r²SCAN+rVV10 run on Na₃Sn₄S₈ (C2/m) finished: volumetric mass density = 3.98 g/cm³, energy above the convex hull of competing phases = 59 meV per atom, E_coh = 3.57 eV atom⁻¹, density of states at the Fermi level = 0.17 per eV per atom